- CrSbSe (space group P2₁3): r2SCAN meta-GGA maximum phonon frequency 247 cm⁻¹, average phonon frequency 163 cm⁻¹, Debye characteristic temperature from the first moment of the phonon spectrum 313 K, largest phonon DOS gap 45 cm⁻¹, zero-point vibrational energy 30.4 meV/atom, specific heat capacity at constant volume c_V (T = 298 K) 0.279 J/(g K)